Calculated properties

1. cubic ScZrZn4 [F-43m]: r2SCAN calculated VBM–CBM gap 0.0 eV
2. monoclinic CuScTe2 [C2/m]: r²SCAN+rVV10 effective mass of electrons at an angle of 11° to the crystallographic c axis 0.43 m₀, electron mass parallel to the b-axis 0.84 m₀, me* at 11° from the (100) plane normal 1.4 m₀
3. C8H18Cl2N2O2Zn [P-1]: r²SCAN+rVV10 shortest N–H bond length 1.03 Å, shortest H–C bond length 1.09 Å, shortest C–O bond length 1.42 Å, shortest N–Zn bond length 2.03 Å, shortest Zn–Cl bond length 2.24 Å
4. monoclinic LaScMn2Si2C [Cm]: r2SCAN ρλ along the worst axis 75.5 ×10⁻¹⁶ Ω m², transport spin polarization 9 %